Calculated properties

With HSE, we obtain for a scandium-on-zinc substitution (Sc_{Zn}) in sphalerite (ZnS) (overall spin moment 0 μB when the defect charge is +1, 1 μB when it is 0) (remark: such barriers missed their lab check, and real ones can be far lower) a classical barrier for electron capture at charge state +1 (configuration-coordinate diagram) of 0.00 eV and a Marcus barrier height for electron trapping at the defect with charge +1 of 0.00 eV.
With r2SCAN ΔSCF on r2SCAN+rVV10 geometries, we obtain for a C atom (bonded to 2 F and C, and to Si of the surface) of intact adsorbed hexafluorobutadiene on bare β-Si3N4(0001) (coverage 0.67 per nm²) (remark: not checked against measurements; the surface is metastable, as it has a lower form; at best metastable, as a reacted form is lower) a chemical shift ΔEb of the carbon 1s binding energy relative to carbon bonded to 2 fluorine atoms and to carbon in C4F6 vapour of -1.88 eV, a C 1s chemical shift in the initial-state approximation, referenced to carbon bonded to 2 F and one C in the free C4F6 molecule of -0.58 eV and a C 1s BE shift due to final-state effects (ref. C bound to 2 F and C in C4F6 vapour) of -1.30 eV.
Calculations on the fluorine–vacancy complex (F_{O}–v_{O}) in tetragonal ZrSiO4 [I4_1/amd, tetragonal] (0 charge state, S = 1/2, symmetry close to Cs) with HSE (remark: this charge is never the stable one) yield a net unpaired spin on all fluorine atoms combined of 0.06 electrons, a net unpaired spin on all oxygen atoms combined of 0.22 electrons, a net unpaired spin on all silicon atoms combined of 0.37 electrons and a net unpaired spin on all zirconium atoms combined of 0.35 electrons.
Calculations on ZrCl4 adsorbed on H-terminated Ge(111), with one H on each top Ge atom (associative (non-dissociative) adsorption at 0.80 nm⁻²) with HSE06-D3//r2SCAN+rVV10 (remark: not checked against measurements) yield a binding energy to the surface (negative if bound) of -0.66 eV.
With r²SCAN, we obtain for an extra Zn atom in phosphosilicate glass with one P to eight Si (charge 0, mean over cells) (remark: not checked against measurements; the glass is a bond-switching model) a diffusion barrier for 10 Å of travel starting at the global-minimum site of 1.78 eV.
Calculations on one added water molecule (whole or as two hydroxyls) in amorphous In-Ga oxide (In:Ga = 3:1) with HSE (remark: a learned potential made the glass; not checked against measurements, and a related check on crystals missed) yield a standard deviation of the dissociation energy into two hydroxyls over sites next to voids of 0.40 eV.
Calculations on the homogeneous gas-phase protolytic reaction between In(CH3)3 and CH3SH producing In(CH3S)(CH3)2 and CH4 with PW6B95-D3(BJ)//ωB97X-D3(BJ) yield a heat of reaction ΔH at 298 K of -120.3 kJ/mol.
Calculations on the magnesium–scandium complex (Mg_{Hf}–Sc_{Hf}) in monoclinic HfO2 [P2_1/c, monoclinic] (charge 0, spin 1/2, about C1 symmetry, nucleus: O with 1 O at 1.33 Å, 1 Mg at 2.28 Å and 1 Hf at 2.31 Å, 1.33 Å from the atom with the most spin) with PBEsol on HSE06 geometries (remark: the sign means little, as η is near 1) yield an eQV_zz/h at the ¹⁷O nucleus of 13.5 MHz.
With DD-PBE0 on HSE06 geometries, we obtain for interstitial rhodium (Rh_{i}) in 4H-SiC [P6_3mc, hexagonal] (4H polytype, charge +2, spin 1/2, about Cs symmetry, nucleus: C with 4 Si at 1.88 to 1.99 Å and 1 Rh at 2.32 Å, 2.32 Å from the atom with the most spin) a ¹³C Fermi contact term a of 56.5 MHz, a dipolar ¹³C hyperfine coupling constant T (A∥ = a_iso + 2T) of 10.9 MHz and a ∫(ρ↑ − ρ↓) dV over the atom's Voronoi cell of 0.113 electrons.
With harmonic transition-state theory on RPBE//rev-vdW-DF2, we obtain for Ir(CH2CHCH2)3* → Ir(CH2CHCH2)2* + CH2CHCH2* on Ir(111) with 1.9 CH2CHCH2/nm² preadsorbed (slab cell with a surface area of 1.61 nm²) (remark: may be too fast, as any rise to the separated fragments isn't counted; the reactant is unbound in this method, so this means little) a log10 of the forward rate coefficient in s⁻¹ at 200 °C of 11.9, a log10 of the forward rate coefficient in s⁻¹ at 300 °C of 12.2 and a log10 of the forward rate coefficient in s⁻¹ at 400 °C of 12.5.
With PBEsol ΔSCF on r2SCAN+rVV10 geometries, we obtain for a surface Ru atom (bonded to 9 Ru, and to Cl of the adsorbate; 1.2 Å below the adsorbate-free surface's top heavy atom; one of 2 alike) beside intact adsorbed AlMeCl2 on Ru(0001), with a quarter layer of O in hcp hollows (2×2) (coverage 0.99 per nm²) (remark: its lab check passed, but had no case like this) a Ru 3d5/2 binding energy (referenced to the Fermi level, calibrated to one measured line) of 279.66 eV and a ΔEB(Ru 3d5/2) relative to the substrate line of -0.33 eV.
With LAK on r2SCAN geometries, we obtain for In2O3 (Ia-3) doped with hydrogen to 4.8×10²⁰ cm⁻³ (1.04% of the oxygen sites) (periodic charge-neutral doping, pristine r2SCAN lattice constants, SOC not included) (remark: not checked against measurements) a free electrons per dopant of 1.
Calculations on an O atom (bonded to 4 In; 2.62 Å from the defect) at interstitial H (charge -1; as H on metal; nearest metals In at 1.9 Å, In at 1.9 Å, In at 3.1 Å, In at 3.3 Å and Zn at 3.4 Å) in non-crystalline In-Zn oxide of metal composition In:Zn = 5:1 with r²SCAN (remark: not checked against measurements; a learned potential made the glass; usually not the lowest form at this charge; without the cell's charged background, about 0.2 eV higher per unit of positive charge; with the core hole its sign may differ) yield an O 1s binding energy shift in the initial-state approximation, relative to the O mean in the pristine film of -0.11 eV and a ΔEB(O 1s, initial state) with respect to the same site in the defect-free cell of -0.29 eV.
With DD-PBE0 on HSE06 geometries, we obtain for the strontium–yttrium complex (Sr_{La}–Y_{La}) in hexagonal La2O3 [P-3m1, trigonal] (charge 0, spin 1/2, about C1 symmetry, nucleus: Sr with 7 O at 2.42 to 2.88 Å, part of the defect, 2.72 Å from the atom with the most spin) (remark: a lower, rearranged state exists; the isotropic part lacks core polarization) an isotropic hyperfine interaction constant A_iso for ⁸⁷Sr of 6.69 MHz and a b(⁸⁷Sr) (hyperfine convention A∥ = a + 2b) of 0.40 MHz.
Calculations on the carbon–magnesium complex (C_{Al}–Mg_{Al}) in sapphire (Al2O3) (charge +2, spin 1, about C1 symmetry, nucleus: Mg with 6 O at 1.94 to 2.25 Å, part of the defect, 1.97 Å from the atom with the most spin) with PBEsol on HSE06 geometries (remark: the sign means little, as η is near 1) yield an e²qQ/h for ²⁵Mg of 6.49 MHz.
With PBEsol on HSE06 geometries, we obtain for interstitial H (charge -1; 1.2 Å into the amorphous SiO2 from the interface; nearest its centre are H at 0.0 Å, O at 1.0 Å and O at 1.5 Å) in a stack of SiO2/4H-SiC(1-100) interface (remark: atoms' shifts narrowly missed their lab check; one small model of the interface; its carriers may lie in a trap of the stack's own; atoms move off their sites; the H stays a proton, with its electrons on the stack's own atoms) a defect-induced initial-state O 1s core-level shift for one atom 1.0 Å from the defect center of -0.56 eV, a defect-induced initial-state O 1s core-level shift for one atom 1.5 Å from the defect center of -0.09 eV, an initial-state ΔBE(Si 2p) due to the defect (single atom, lower ΔBE of 2 site types 2.4 Å from defect center) of -0.53 eV, an initial-state ΔBE(Si 2p) due to the defect (single atom, higher ΔBE of 2 site types 2.4 Å from defect center) of -0.38 eV, a defect-induced initial-state O 1s core-level shift for one atom 2.5 Å from the defect center of -1.24 eV and a defect-induced initial-state Si 2p core-level shift for one atom 2.5 Å from the defect center of -0.62 eV.